DFT results

1. Hf substituting for Zn, with H added, near the a-Al2O3/a-InGaZn4O7 interface, distance from interface 1 into the amorphous InGaZn4O7: 2.3 Å: HSE06 (remark: one site in one model; not checked against measurements) Eb (positive if bound) vs. interstitial H 6.9 Å into amorphous InGaZn4O7, EF at the valence band maximum of amorphous InGaZn4O7 -0.72 eV, binding energy versus interstitial H 6.9 Å into amorphous InGaZn4O7, positive if bound, EF at the center of the a-InGaZn4O7 band gap -0.72 eV, binding energy of H relative to interstitial H at 6.9 Å into the amorphous InGaZn4O7, positive for bound, EF at the a-InGaZn4O7 CBM -0.29 eV